DFT results

formula	case	method	remark	minimum pseudocubic lattice parameter [angstrom]	intermediate pseudo-cubic cell parameter [angstrom]	largest of the three pseudocubic cell lengths [angstrom]
HfO₂ + 12.5 at.% La (cation basis), orthorhombic Pbca, antipolar, with 3.12% of O sites empty to balance the dopant charge	clamped to the polar phase's (111) plane at 0% biaxial strain, in its own lowest orientation, one quasi-random Hf28La4O62 cell	r2SCAN+rVV10	not checked against measurements	5.059	5.154	5.274
antipolar Pbca-HfO₂ with 6.25% of the host cations replaced by aluminum and 6.25% by tantalum	clamped to the polar phase's (001) plane at 0% biaxial strain, in its own lowest orientation, one quasi-random Hf28Al2Ta2O64 cell	DFT (PBEsol)	not checked against measurements	4.981	5.001	5.230
polar Pca2₁ phase of Hf₀.₅Zr₀.₅O₂ with 12.5 cat.% Y and compensating vacancies on 3.12% of O sites	clamped to the polar phase's (111) plane at -2% biaxial strain, in its own lowest orientation, one quasi-random Hf14Zr14Y4O62 cell	DFT (PBEsol)	not checked against measurements	5.060	5.095	5.199
antipolar Pbca-HfO₂ with 6.25% of the host cations replaced by yttrium and 6.25% by niobium	clamped to the polar phase's (001) plane at +2% biaxial strain, in its own lowest orientation, one quasi-random Hf28Y2Nb2O64 cell	DFT (PBEsol)	not checked against measurements	4.924	5.130	5.341
HfO₂ + 6.25 at.% In (cation basis), orthorhombic Pbca, antipolar, with 1.56% of O sites empty to balance the dopant charge	clamped to the polar phase's (001) plane at 0% biaxial strain, in its own lowest orientation, one quasi-random Hf30In2O63 cell	DFT (PBEsol)	not checked against measurements	5.028	5.042	5.231
monoclinic (P21/c) HfO2 with Sr on 3.12% of the cation sites, compensating vacancies on 1.56% of the O sites and uncompensated vacancies on 1.56% of the O sites	stress-free, one quasi-random Hf31SrO62 cell	hybrid DFT (HSE06)	not checked against measurements	5.132	5.187	5.303
lanthanum and molybdenum co-doped Hf₀.₅Zr₀.₅O₂, monoclinic P21/c polymorph, 12.5% and 6.25% of cation sites respectively	stress-free, one quasi-random Hf13Zr13La4Mo2O64 cell	DFT-LDA	not checked against measurements; the monoclinic phase is strongly distorted	5.124	5.158	5.378
polar Pca2₁ phase of Hf₀.₅Zr₀.₅O₂ with 12.5 cat.% Gd and compensating vacancies on 3.12% of O sites	clamped to the polar phase's (111) plane at +2% biaxial strain, in its own lowest orientation, one quasi-random Hf14Zr14Gd4O62 cell	DFT (r2SCAN)	not checked against measurements; the best-oriented polar phase is strongly distorted	5.147	5.174	5.311
polar o-phase of Hf₀.₅Zr₀.₅O₂ (Pca2₁)	clamped to the polar phase's (101) plane at -2% biaxial strain, in its own lowest orientation, one quasi-random Hf16Zr16O64 cell	DFT (r2SCAN)	not checked against measurements	4.950	5.073	5.264